Computed values

pyrochlore Sc2Si2O7; PBEsol; bulk modulus 256 GPa
MnAt2 in C2/m, no. 12, neutral manganese-on-astatine antisite defect (Mn_At), 36-atom cell, Mn-rich; mBEEF (remark: doubtful: it includes the strain energy of another functional's geometry); formation enthalpy 3.02 eV
In5Rh2 in C2/m, no. 12; PBEsol; bulk modulus 98 GPa
CoCl3, neutral missing cobalt atom (v_Co) in a sheet, 32-atom cell, Cl-rich; SevenNet-0+D3(BJ) (machine-learned potential); formation enthalpy 0.62 eV
Al4AuPdY2 in Amm2, no. 38, (0 1 0) surface, 6.5 Å film; WC (remark: doubtful: it includes the strain energy of another functional's geometry); surface formation energy 1.68 J/m^2
MnK2I5 in I4mm, no. 107, (1 0 0) surface, 12.5 Å film; PBEsol; IP 5.62 eV
FeRuTi6, slab cut parallel to the (100) plane, about 11 Å thick ({110} on the underlying tetragonal axes), with Ni for the outermost Fe; PBEsol; computed energy band gap 0.00 eV
In3Ag2Au3 in C2/m, no. 12, substitutional lead on the indium site (Pb_In) (next to 4 Ag and 6 Au), 1 in 9; optB88-vdW; DOS near E_F (about ±0.4 eV) 0.306 states/eV per atom